Computed values

## tetragonal PdIn2 (010) surface (I4/mmm, tetragonal), t_film = 7.3 Å
r2SCAN meta-GGA results
remark: doubtful
density of states within about 0.2 eV of the Fermi level: 0.318 states/eV per atom